Q: What does RPBE give for an O vacancy near the nitrided SiO₂/4H-SiC interface (polar faces) (0.4 Å into the amorphous SiO2 from interface 1, the Si face, (0001), of 4H-SiC against nitrided SiO2, total charge 0, reaction: Si-Si + H2 → Si-H + H-Si) (remark: one path at one site in one model; may include a change elsewhere in the stack; not checked against measurements)?
A: The forward activation energy is 2.03 eV, the reverse reaction barrier is 1.94 eV and the energy change of the reaction (products minus reactants) is 0.09 eV.

Task: estimate the PBE0-D3(BJ)/SMD//B3LYP-D4 with no outer waters and a literature proton hydration energy result for [Mn(H₂PO₄)(H₂O)₅]⁺(aq) = [Mn(HPO₄)(H₂O)₅](aq) + H⁺(aq) (ligand, in any protonation state: phosphate) (remark: the same calculation in ωB97M-V/SMD missed its lab check; the method's mean absolute error on like measurements is 4.1 log units).
Answer: −log₁₀ Ka (T = 25 °C) 6.9

Task: estimate the optB88-vdW//rev-vdW-DF2 result for the surface reaction Al(CH₃)₂F* → Al(CH₃)₂* + F* on the Al-terminated γ-TiAl(110) surface (remark: the same calculation in rev-vdW-DF2 missed its lab check; the top lies below the separated reactants or products).
Answer: activation barrier relative to the adsorbed reactant 0.54 eV and energy of the activated complex relative to the reactant in the gas phase -0.85 eV

Q: What does transition-state theory on rev-vdW-DF2//r2SCAN+rVV10 give for the reaction C2H3O2* → C2H3O* + O* at a full inhibitor layer of acetic acid (bound by AcOH → C2H3O2* + ½ H2; 7.4 per nm²) on pristine W(110) (1.48 nm² of surface per supercell) (remark: r2SCAN+rVV10 missed its lab check on layers' densities and losses)?
A: The Arrhenius activation energy for the forward reaction (250 °C) is 2.08 eV, the log10 of the forward rate coefficient in s⁻¹ at 250 °C is -6.8 and the log10 of the site-normalised forward rate (s⁻¹) at 250 °C, reverse step neglected is -6.8.

Q: What does rev-vdW-DF2 give for the band of the Si-N stretch of NH2 bonded to Si (mixed with the motion of the slab's own bonds; one mode per cell) at the reacting site after the step NH3(g) → NH2* + H* (at the two atoms of one dimer (bare Si and bare Si)) on clean Si(001)-(2×1) surface (computational cell 2.4 nm² in area) (remark: the product may have lower forms)?
A: The wave number (harmonic) is 810 cm-1.

Task: estimate the r2SCAN result for the Au adatom on (101̄)-oriented P21/m AuAl with a mixed Al/Au top layer (ideal bulk cut, most stable termination, unit cell with β = 92°) (remark: not checked against measurements; may depend on the cell's size; this ideal face wouldn't be stable in equilibrium).
Answer: effective formation energy, measured from the perfectly stoichiometric bulk crystal at 300 °C 0.11 eV

Task: estimate the transition-state theory on optB88-vdW//r2SCAN+rVV10 result for the reaction BuSH → SH* + C4H9* (BuSH = butanethiol) on bare Ta(110) (1.23 nm² cell, gas at 10 Pa) (remark: r2SCAN+rVV10 missed its lab check on sticking probabilities; a lower path may exist; with estimated vibrations).
Answer: log10(k/s⁻¹) from the adsorbed state at 250 °C 6.2

Q: What does r2SCAN give for ZrO₂ in the polar orthorhombic Pca2_1 phase ((001) layer, -1% biaxial strain, lowest polarization-inversion path found with no constraint on the path, 32 formula units) (remark: not checked against measurements)?
A: The ferroelectric switching barrier is 31.4 meV per formula unit.